Calculated properties

r²SCAN run on RuAgCuO₄ (Imma, No. 74), neutral Ag_Ru center, supercell size: 28 atoms (remark: doubtful) finished: mean outward displacement of first-shell atoms from the defect site = 0.349 Å, max. displacement of host atoms = 0.659 Å
r²SCAN run on W₃Mo₄ (I4/mmm, No. 139), neutral V_W center (next to 8 Mo), supercell size: 35 atoms finished: mean outward displacement of first-shell atoms from the defect site = -0.016 Å, max. displacement of host atoms = 0.025 Å
r²SCAN run on PdSbF₆ (Fm-3m, No. 225), neutral V_Pd center, supercell size: 32 atoms finished: mean outward displacement of first-shell atoms from the defect site = 0.063 Å, max. displacement of host atoms = 0.063 Å
r²SCAN+D3(BJ) run on Ta3MoS6Se2 (Imm2), neutral Ta vacancy (next to 4 S and 2 Se), 24-atom cell finished: mean outward displacement of first-shell atoms from the defect site = -0.093 Å, max. displacement of host atoms = 0.530 Å
r²SCAN run on CsRbAuP (P2₁/m, No. 11), neutral V_P center, supercell size: 32 atoms finished: mean outward displacement of first-shell atoms from the defect site = -0.060 Å, max. displacement of host atoms = 0.366 Å
r²SCAN run on ordered Ba₀.₅Ca₀.₅GaSi (P6₃/mmc, No. 194), neutral V_Si center, supercell size: 36 atoms finished: mean outward displacement of first-shell atoms from the defect site = -0.089 Å, max. displacement of host atoms = 0.175 Å
r²SCAN run on SrTiPd₆ (P4/mmm, No. 123), neutral V_Pd center (next to 8 Pd and 4 Sr), supercell size: 32 atoms finished: mean outward displacement of first-shell atoms from the defect site = -0.017 Å, max. displacement of host atoms = 0.127 Å
r²SCAN run on Sc₅InAl₂ (I4/mcm, No. 140), neutral V_Sc center (12-fold site), supercell size: 32 atoms finished: mean outward displacement of first-shell atoms from the defect site = -0.093 Å, max. displacement of host atoms = 0.581 Å
r²SCAN run on Hf2Pt3Pd3 (P63/mmc), neutral Pt-on-Pd antisite, 32-atom cell finished: mean outward displacement of first-shell atoms from the defect site = 0.001 Å, max. displacement of host atoms = 0.021 Å
r²SCAN+D3(BJ) run on As₈Te₃ (C2/m, No. 12), neutral V_As center (site 4 of 4), supercell size: 33 atoms finished: mean outward displacement of first-shell atoms from the defect site = 0.081 Å, max. displacement of host atoms = 0.357 Å
r²SCAN run on RuRh3Co2Al6 (P4/mmm), neutral Ru vacancy, 48-atom cell finished: mean outward displacement of first-shell atoms from the defect site = -0.009 Å, max. displacement of host atoms = 0.033 Å
r²SCAN run on Ti₂NbAl₉ (Immm, No. 71), neutral V_Al center (site 3 of 4), supercell size: 36 atoms finished: mean outward displacement of first-shell atoms from the defect site = -0.029 Å, max. displacement of host atoms = 0.084 Å
r²SCAN run on ScFe₂CP (Cmcm, No. 63), neutral Fe_P center, supercell size: 30 atoms finished: mean outward displacement of first-shell atoms from the defect site = -0.011 Å, max. displacement of host atoms = 0.055 Å
r²SCAN run on Mg₇Au₂In (I4/mmm, No. 139), neutral Mg_Au center, supercell size: 50 atoms finished: mean outward displacement of first-shell atoms from the defect site = 0.167 Å, max. displacement of host atoms = 0.246 Å
r²SCAN run on Sc8As4S3 (C2/m), neutral As-on-S antisite (site 1 of 2), 30-atom cell finished: mean outward displacement of first-shell atoms from the defect site = 0.015 Å, max. displacement of host atoms = 0.025 Å
r²SCAN run on Sc₄AuAg₂In (R-3m, No. 166), neutral V_Au center, supercell size: 32 atoms finished: mean outward displacement of first-shell atoms from the defect site = -0.024 Å, max. displacement of host atoms = 0.139 Å
r²SCAN run on Ca2Cu3Zn (Fmmm), neutral Zn-on-Cu antisite (site 1 of 2), 36-atom cell finished: mean outward displacement of first-shell atoms from the defect site = 0.031 Å, max. displacement of host atoms = 0.050 Å
PBEsol run on ordered BaZr₀.₅Ti₀.₅N₂ (P4mm, No. 99), neutral Zr_Ba center (14-fold site), supercell size: 32 atoms finished: mean outward displacement of first-shell atoms from the defect site = -0.190 Å, max. displacement of host atoms = 0.518 Å
PBEsol run on Mn2Au3 (Fmmm), neutral Au vacancy (10-fold site), 30-atom cell finished: mean outward displacement of first-shell atoms from the defect site = -0.076 Å, max. displacement of host atoms = 0.106 Å
r²SCAN run on Ti2VCN2 (I4/mmm), neutral C vacancy, 30-atom cell finished: mean outward displacement of first-shell atoms from the defect site = 0.110 Å, max. displacement of host atoms = 0.129 Å
r²SCAN run on In₄N₂PAs (P3m1, No. 156), neutral V_N center (site 2 of 2), supercell size: 32 atoms finished: mean outward displacement of first-shell atoms from the defect site = -0.061 Å, max. displacement of host atoms = 0.536 Å
r²SCAN run on Sc₂MnPd₉ (P4/mmm, No. 123), neutral Mn_Pd center (site 1 of 4), supercell size: 24 atoms finished: mean outward displacement of first-shell atoms from the defect site = -0.025 Å, max. displacement of host atoms = 0.048 Å
r²SCAN run on Mg₂Ni₃Si (R-3m, No. 166), neutral V_Mg center, supercell size: 24 atoms finished: mean outward displacement of first-shell atoms from the defect site = -0.024 Å, max. displacement of host atoms = 0.455 Å
r²SCAN run on Y2Ni3ZnGa4 (P-4m2), neutral Ni vacancy (5-fold site), 30-atom cell finished: mean outward displacement of first-shell atoms from the defect site = -0.063 Å, max. displacement of host atoms = 0.113 Å
HSE06 run on Mg₂Zn₄S₅Se (Cm, No. 8), neutral V_S center (site 1 of 5), supercell size: 36 atoms finished: mean outward displacement of first-shell atoms from the defect site = -0.258 Å, max. displacement of host atoms = 0.559 Å
r²SCAN run on YAg₉Bi₂ (P-1, No. 2), neutral V_Bi center, supercell size: 36 atoms finished: mean outward displacement of first-shell atoms from the defect site = -0.026 Å, max. displacement of host atoms = 0.410 Å
r²SCAN run on ordered Hf₂.₅Zr₀.₅N₂O₃ (Cm, No. 8), neutral V_Hf center (site 4 of 5), supercell size: 32 atoms finished: mean outward displacement of first-shell atoms from the defect site = 0.140 Å, max. displacement of host atoms = 0.363 Å
r²SCAN run on Ti₂TaGe₂ (P4/mbm, No. 127), neutral V_Ta center, supercell size: 30 atoms finished: mean outward displacement of first-shell atoms from the defect site = -0.073 Å, max. displacement of host atoms = 0.143 Å
HSE06 run on Mn₃WO₆ (R3, No. 146), neutral V_Mn center (site 2 of 3), supercell size: 40 atoms finished: mean outward displacement of first-shell atoms from the defect site = 0.158 Å, max. displacement of host atoms = 0.449 Å
r²SCAN run on La2NiCuSi4 (Amm2), neutral Si-on-Ni antisite, 32-atom cell finished: mean outward displacement of first-shell atoms from the defect site = 0.150 Å, max. displacement of host atoms = 0.172 Å
r²SCAN run on SrPt₃Ga₂ (P6/mmm, No. 191), neutral V_Sr center, supercell size: 36 atoms finished: mean outward displacement of first-shell atoms from the defect site = -0.014 Å, max. displacement of host atoms = 0.320 Å
HSE06 run on ordered Ge₀.₅Si₂Sn₀.₅C₂ (I-4, No. 82), neutral V_Si center, supercell size: 40 atoms finished: mean outward displacement of first-shell atoms from the defect site = 0.027 Å, max. displacement of host atoms = 1.925 Å